{"compound": "bare (110)-oriented molybdenum surface", "system": "surface Mo atom (bonded to H and 10 Mo; level with the adsorbate-free surface's top heavy atom; one of 2 alike) beside the adsorbed product of the step N2H4 → NHNH2* + H* (N2H4 dissociates at a bond to H), coverage 0.89 per nm²", "method": "RPBE ΔSCF on r²SCAN+rVV10 geometries", "remark": "the product may have lower forms", "E_B(Mo 3d5/2) (E_F = 0, calibrated to one experimental line) [eV]": 227.66, "Mo 3d5/2 binding energy shift relative to the substrate peak [eV]": -0.24}